With r²SCAN, we obtain for MgBa$_2$F$_6$ [I4/mmm] a V/N of 14.7 Å³ per atom. Calculations on Rb2VBr5 [I4mm] (-2.4% uniaxial strain along [001]) with GGA-PBEsol yield a V/N of 34.7 Å³ per atom.